DFT results

[r²SCAN on r²SCAN+rVV10 geometries] amorphous Al2O3 with a surface OH density of 7.2 nm⁻², C atom (bonded to 3 H and N; one of 4 alike) of intact adsorbed Mo(NtBu)2(NMe2)2, at a coverage of 0.45/nm² (remark: one small patch, and a learned potential made the glass; the surface is metastable, as it has a lower form; at best metastable, as a reacted form is lower; a bond of the surface opens): Bader charge of C (ground state) = 0.24 e, Bader charge of C (with the core hole, counting its charge) = -0.83 e, adsorbate's gain of Bader electrons with the core hole (which overstates the charge transfer) = 0.09, range of the initial-state C 1s shifts over the like atoms (highest less lowest) = 0.42 eV
[RPBE at r²SCAN's lattice] rhombohedral LAO (R-3c, no. 167), (H_i–H_i) defect complex, q = 0, point group Ci: bond length H-H (at the defect) = 0.763 Å
[TASK] a Si dangling bond (backed by two N and one O) with Al in place of the Si near the interface of SiO2 on Si3N4, 0.7 Å into the amorphous Si3N4 from interface 2 (remark: one site in one model; shallow levels aren't counted; includes a wider rearrangement of the stack): stable charge with the Fermi level at the VBM of amorphous Si3N4 = 0.00 e, stable charge with the Fermi level at the CBM of amorphous Si3N4 = -1 e
[r²SCAN+rVV10] hydroxylated (101) face of α-cristobalite SiO2 with 4.9 OH nm⁻² present as single silanols, band of the antisymmetric deformation of CH3 bonded to N (8 modes per cell) at the reacting site after the step O-Mo(NMe2)3* → O-MoH(NMe2)2* + MeN=CH2 (earlier: Mo(NMe2)4 binds at O-H and loses NMe2 as HNMe2), cell area 1.6 nm² (remark: such values missed their lab check in r2SCAN+rVV10; the product may have lower forms): harmonic wavenumber (intensity-weighted mean) = 1467 cm-1, harmonic wavenumber with D in place of H = 1056 cm-1
[PBEsol on HSE06 geometries] monoclinic HfO2 (P21/c), Lu on Hf's site next to Ti on Hf's site, charge 0, spin 1/2, about C1 symmetry, nucleus: O with 3 Hf at 2.04 to 2.18 Å, 2.74 Å from the atom with the most spin: isotropic ¹⁷O hyperfine coupling a = -5.51 MHz, axial ¹⁷O hyperfine coupling b (A∥ = a + 2b) = -10.1 MHz, quadrupole coupling eQVzz/h of ¹⁷O = -1.37 MHz, net spin on the atom (in its Voronoi cell) = 0.065 electrons
[LAK on r²SCAN geometries] a-GaZnO (Ga:Zn = 2:1), O atom (bonded to 2 Ga and 1 Zn; 2.82 Å from the defect) at an O vacancy holding one H (charge +1; as H on metal; the missing O was bonded to 2 Ga and 2 Zn; nearest metals Zn at 1.9 Å, Ga at 1.9 Å, Zn at 2.4 Å, Ga at 2.4 Å and Zn at 3.4 Å) (remark: such values missed their lab check; a learned potential made the glass): quadrupole coupling C_Q of ¹⁷O = 4.94 MHz
[DFT-r2SCAN] In dangling bond with two P and one O back bonds near the interface between Al2O3 and In-terminated InP(001), 0.5 Å into the InP from interface 1, the upper cation-terminated (001) face of InP against Al2O3, total charge 0, reaction: In• + HCl → In-Cl + H (remark: one path at one site in one model; not checked against measurements): reaction energy from separated reactants to separated products = 0.56 eV
[RPBE] a C dangling bond (backed by three Si, a C adatom over a second-layer C) near the interface of SiO2 on the polar faces of 4H-SiC, 0.5 Å into the amorphous SiO2 from interface 1, the Si face, (0001), of 4H-SiC against SiO2, total charge 0, reaction: among the atoms of C• + H2O, a step that breaks Si-C and O-H and forms C-H (remark: one path at one site in one model; not checked against measurements): energy of the final state relative to the neutral dangling bond alone and H2O in the gas = -2.28 eV
[DFT (LDA)] Pca2₁ Hf0.5Zr0.5O2 with 3.12% Sr on cation sites, compensated by vacancies on 1.56% of O sites, -1% biaxially strained (111) film, disorder represented by a single Zr16Hf15SrO63 SQS, concerted polarization flip, polar and spacer layers exchanging roles (remark: the same calculation in r2SCAN+rVV10 missed its lab check; real films switch at far lower fields): intrinsic coercive field from the path's steepest slope (forward) = 10.1 MV/cm, intrinsic coercive field from the path's steepest slope (backward) = 7.9 MV/cm
[r²SCAN+rVV10] a 3-atom Ti cluster on Mo(110), with half a layer of O in threefold hollows (2×1), lowest form found, including any reaction with the surface (remark: this method missed its lab check; it reacts with the surface, and a lower structure may well be missing): binding energy per atom against isolated adatoms (positive if bound) = 0.95 eV, energy per atom relative to the bulk metal = -1.12 eV, binding energy per atom against free atoms (positive if bound) = 6.00 eV
[DFT-PBEsol] clean, 2×1-reconstructed (001) face of silicon, band of the rock of SiH3 bonded to Ge (2 modes per cell) at the reacting site after the step SiH4(g) → SiH3* + H* (at neighbouring atoms of two dimers in one row (bare Ge and bare Ge)), cell area 2.4 nm² (remark: not checked against measurements; the product may have lower forms): infrared intensity (per cell, field normal to the surface) = 0.4 km/mol
[rev-vdW-DF2] amorphous InGaZnO4 surface with 6.9 OH groups per nm², band of the bend of OH bonded to Ga and In (mixed with the bend of OH bonded to two Zn; the 3rd highest in wavenumber of 3 such; one mode per cell) at the reacting site after the step O-H* + AlMe3 → O-AlMe2* + CH4, cell area 1.2 nm² (remark: not checked against measurements; one small patch, and a learned potential made the glass; the product may have lower forms): infrared intensity (per cell, field normal to the surface) = 0.1 km/mol
[B3LYP-D4/C-PCM] aqueous cleavage of the Si-O bond of Si(OH)2F-OH by F⁻ with NH4⁺, with 3 extra water molecules treated explicitly, 1 mol L⁻¹ preassembled etchant, via an associative pathway (remark: this method missed its lab check): Gibbs energy rise at 25 °C (between the two points that set ωB97M-V's barrier) = 45.6 kJ/mol
[DFT-r2SCAN] amorphous In-Ga-Zn oxide (In:Ga:Zn = 5:1:6), O atom (neighbours Ga at 1.92 Å (which has 5 O), Zn at 2.02 Å (4 O), In at 2.20 Å (4 O), In at 2.21 Å (6 O); 3.21 Å from the defect) at an O vacancy holding one H (charge -1; as H on metal; the missing O was bonded to 2 In and 2 Zn; nearest metals Zn at 1.8 Å, In at 1.9 Å, In at 1.9 Å, Zn at 2.5 Å and Zn at 3.1 Å) (remark: not checked against measurements; a learned potential made the glass; the structure isn't a minimum in HSE06; metals trap two of the electrons, and in HSE06 such forms are almost never as stable as charge +1; without the cell's charged background, about 0.2 eV higher per unit of positive charge; with the core hole its sign may differ): initial-state O 1s binding-energy shift (relative to its element's mean in the defect-free film) = 0.73 eV, initial-state O 1s binding-energy shift (relative to the same atom without the defect) = 0.37 eV
[DFT-r2SCAN] zinc-blende GaAs (F-43m), Mg on Ga's site next to Sn on Ga's site, charge 0: Bader charge of As (one atom 1.6 Å from the defect's centre) = -0.90 e, Bader charge of As (mean over 2 atoms 3.2 Å from the defect's centre) = -0.94 e, Bader charge of As (mean over 2 atoms 3.3 Å from the defect's centre) = -0.67 e, Bader charge of Ga (one atom 3.5 Å from the defect's centre) = 0.67 e, Bader charge of As (one atom 4.3 Å from the defect's centre) = -0.94 e, Bader charge of As (one atom 4.4 Å from the defect's centre) = -0.67 e
[HSE06 on r²SCAN geometries] SiC (F-43m), Sn on Si's site at the C core of the 90° Shockley partial, Burgers vector 1/6⟨112⟩, line along ⟨110⟩, glide plane (111), core structure: glide set, with the double-period reconstruction, one defect per 12.3 Å of line (remark: the same calculation in r2SCAN missed its lab check in Si): binding energy to the dislocation (positive if they attract, Fermi level 0.55 eV above the valence band) = 1.00 eV, binding energy to the dislocation (positive if they attract, Fermi level 2.23 eV above the valence band) = 1.00 eV